DFT results

formula; space group; system; observed; method; remark; result
Co3NiSn6Te6; R-3; -; -; DFT (r2SCAN); -; E_f -0.18 eV/atom
rutile O2Ti; P42/mnm; (100) facet, on: cation; -; DFT (r2SCAN); -; "adsorption energy of H2O at a cation site -1.18 eV; adsorption energy of NH3 at a cation site -1.30 eV; ΔΔE_ads(H2O − NH3) at a metal/metalloid ion site 0.12 eV"
cubic O3SrTa; -; -; -; r²SCAN+rVV10; -; total magnetic moment per atom 0.00 Bohr magnetons per atom
Mn2CoGa; Imm2; (112) surface; -; DFT (r2SCAN); -; surface energy γ 1.76 J/m^2
Li4MgN2; P63mc; -; -; DFT (r2SCAN); -; cell volume per atom 9.2 A^3/atom
KNi2O4; P21/m; -; -; r²SCAN+U; -; E_f -1.16 eV/atom
AsGe2N39Si18Zn20; P1; -; -; DD-RSH-CAM with spin-orbit coupling; -; calculated bandgap 3.74 eV
Zn(OH)F; Cmc21; -; -; DFT (r2SCAN); -; E_f -1.78 eV/atom
O64OsW15Zr8; R3; -; -; DFT (r2SCAN); the magnetic order is undecided; "maximum local magnetic moment 0.59 μ_B; magnetisation μ0M 0.01 T"
ε-NTa; P-62m; -; NTa (phase not stated): formation enthalpy = -58.2 kcal/mol (298 K); DFT (r2SCAN); -; E_f -1.35 eV/atom
Na2O9Si4; P63/m; -; -; r²SCAN+rVV10; with most of the surface rearranged; "elongation of the Wulff shape 1.08; Wulff shape flatness 1; weighted surface energy of the Wulff shape 1.19 J/m^2; formation energy at a particle size of 5 nm -2.729 eV/atom; sphericity (Wulff construction) 0.94"
AuSbO4; P2/m; -; -; r²SCAN+rVV10; -; "shear modulus μ 40 GPa; Young modulus 101 GPa"
AlO2Rb; I-42d; -; -; DFT (r2SCAN); -; "shear modulus μ 30 GPa; Young modulus 79 GPa"
BaCa7F48Te8; I4mm; -; -; r²SCAN0; -; "density 3.04 g/cm³; E_hull (compound itself excluded from the hull) 118 meV per atom"
AuMoN2; P63/mmc; -; -; DFT (PBEsol); -; total magnetic moment per atom 0.00 Bohr magnetons per atom
Zn4TeO7; F-43m; (110) surface; -; DFT (r2SCAN); -; ionisation energy 6.96 eV
Nb17V16Ge15; Cm; -; -; DFT (r2SCAN); -; cell volume per atom 15.5 A^3/atom
HfO6Sr2Zr; R-3; -; -; PBE0; -; cell volume per atom 13.8 A^3/atom
BiSe2; C2/m; -; -; r²SCAN+rVV10; -; compression modulus 32 GPa
Ag8Al6CdF32Tc; P-1; -; -; DFT (r2SCAN); -; "shear modulus μ 18 GPa; Young modulus 48 GPa"
CsCl-type CdLa; Pm-3m; -; -; DFT (r2SCAN); -; "density 6.88 g/cm³; E_hull (compound itself excluded from the hull) -33 meV per atom; E_coh per atom 2.87 eV/atom; DOS at EF 0.99 per eV per atom"
FeSb2; Pnnm; -; -; DFT (r2SCAN); -; "maximum local magnetic moment 2.09 μ_B; magnetisation μ0M 0.00 T; magnitude of the spin polarization at the Fermi level 0.00 %; lowest energy among non-FM spin configurations, referenced to FM -15 meV per magnetic atom"
C15 Bi2Cs; -; -; -; r²SCAN+rVV10; -; cell volume per atom 37.9 A^3/atom
Bi2O4Si; Ccce; -; -; r²SCAN+rVV10; -; total magnetic moment per atom 0.00 Bohr magnetons per atom